{"compound": "triclinic Ag₃CuSi₂Te₆", "space_group": "P-1, triclinic", "system": "(100) facet", "method": "r2SCAN+rVV10", "ionization potential (IP) [eV]": 4.90}
{"compound": "CaBeO2", "space_group": "I-42d", "system": "(110) surface", "method": "r²SCAN", "ionization potential (IP) [eV]": 4.69}
{"compound": "tetragonal ZnCN₂", "space_group": "I-4m2, tetragonal", "system": "(100) facet", "method": "r2SCAN+rVV10", "ionization potential (IP) [eV]": 5.88}
{"compound": "PbSe4", "space_group": "P21", "system": "(001) surface", "method": "r2SCAN+rVV10", "ionization potential (IP) [eV]": 5.11}
{"compound": "tetragonal BeGeB₂N₄", "space_group": "I-42m, tetragonal", "system": "(102) facet", "method": "r²SCAN", "ionization potential (IP) [eV]": 5.58}
{"compound": "monoclinic HfW₂O₈", "space_group": "C2/c, monoclinic", "system": "(001) facet", "method": "r²SCAN", "ionization potential (IP) [eV]": 9.37}
{"compound": "tetragonal CeBiNSe₂", "space_group": "P4/nmm, tetragonal", "system": "(001) facet", "method": "r²SCAN", "ionization potential (IP) [eV]": 5.28}
{"compound": "wurtzite MgS", "space_group": "P63mc", "system": "(10-10) surface", "method": "r2SCAN+rVV10", "ionization potential (IP) [eV]": 6.59}
{"compound": "SnGe3O8", "space_group": "Cmmm", "system": "(100) surface", "method": "r²SCAN", "ionization potential (IP) [eV]": 7.81}
{"compound": "trigonal SrZn₂Sb₂", "space_group": "P-3m1, trigonal", "system": "(01-11) facet", "method": "r2SCAN+rVV10", "ionization potential (IP) [eV]": 3.86}
{"compound": "orthorhombic BaZn₂Sb₂", "space_group": "Pnma, orthorhombic", "system": "(101) facet", "method": "r2SCAN+rVV10", "ionization potential (IP) [eV]": 3.42}
{"compound": "cubic Rb₂MoO₄", "space_group": "Fd-3m, cubic", "system": "(100) facet", "method": "r²SCAN", "ionization potential (IP) [eV]": 5.80}
{"compound": "triclinic Re₂SeS₃", "space_group": "P-1, triclinic", "system": "(100) facet", "method": "r2SCAN+rVV10", "ionization potential (IP) [eV]": 5.87}
{"compound": "monoclinic CsLiGa₂S₂Cl₄", "space_group": "C2/c, monoclinic", "system": "(010) facet", "method": "r²SCAN", "ionization potential (IP) [eV]": 6.03}
{"compound": "orthorhombic PbGe₃O₈", "space_group": "Cmmm, orthorhombic", "system": "(100) facet", "method": "r²SCAN", "ionization potential (IP) [eV]": 7.66}
{"compound": "LiYH4", "space_group": "I41/a", "system": "(101) surface", "method": "r²SCAN", "ionization potential (IP) [eV]": 6.00}
{"compound": "monoclinic ScTaO₄", "space_group": "P2₁/c, monoclinic", "system": "(011) facet", "method": "r²SCAN", "ionization potential (IP) [eV]": 7.87}
{"compound": "TlBa2NbO6", "space_group": "I4/m", "system": "(100) surface", "method": "r²SCAN", "ionization potential (IP) [eV]": 5.97}
{"compound": "trigonal Cd₃Te₂S", "space_group": "P3m1, trigonal", "system": "(11-20) facet", "method": "r2SCAN+rVV10", "ionization potential (IP) [eV]": 5.65}
{"compound": "tetragonal ZnBeS₂", "space_group": "P-4m2, tetragonal", "system": "(112) facet", "method": "r²SCAN", "ionization potential (IP) [eV]": 6.47}
{"compound": "tetragonal Tl₂In₄Ga₄Te₁₉", "space_group": "P-4, tetragonal", "system": "(100) facet", "method": "r²SCAN", "ionization potential (IP) [eV]": 4.94}
{"compound": "hexagonal ZnMoN₂", "space_group": "P6₃mc, hexagonal", "system": "(10-10) facet", "method": "r²SCAN", "ionization potential (IP) [eV]": 3.70}
{"compound": "monoclinic NaGeNbO₅", "space_group": "P2₁/c, monoclinic", "system": "(100) facet", "method": "r2SCAN+rVV10", "ionization potential (IP) [eV]": 8.51}
{"compound": "tetragonal (SF₃)(BF₄)", "space_group": "P-4, tetragonal", "system": "(100) facet", "method": "r2SCAN+rVV10", "ionization potential (IP) [eV]": 9.47}
{"compound": "tetragonal NaBaAgSiTe₄", "space_group": "I-4, tetragonal", "system": "(100) facet", "method": "r²SCAN", "ionization potential (IP) [eV]": 5.28}
{"compound": "trigonal Zn(OH)₂·H₂O", "space_group": "P31c, trigonal", "system": "(10-10) facet", "method": "r²SCAN", "ionization potential (IP) [eV]": 6.67}
{"compound": "tetragonal HgGa₂SiAs₄", "space_group": "I-42m, tetragonal", "system": "(102) facet", "method": "r²SCAN", "ionization potential (IP) [eV]": 5.18}
{"compound": "ScGaO3", "space_group": "R-3", "system": "(0001) surface", "method": "r²SCAN", "ionization potential (IP) [eV]": 7.02}
{"compound": "orthorhombic KBeP₃O₉", "space_group": "P2₁2₁2₁, orthorhombic", "system": "(001) facet", "method": "r2SCAN+rVV10", "ionization potential (IP) [eV]": 8.07}
{"compound": "GeV2O4", "space_group": "Fd-3m", "system": "(111) surface", "method": "r2SCAN+U", "ionization potential (IP) [eV]": 4.05}
{"compound": "α-LaS2", "space_group": "P21/c", "system": "(100) surface", "method": "r2SCAN+rVV10", "ionization potential (IP) [eV]": 5.69}
{"compound": "monoclinic CsAsS", "space_group": "C2/m, monoclinic", "system": "(110) facet", "method": "r2SCAN+rVV10", "ionization potential (IP) [eV]": 3.54}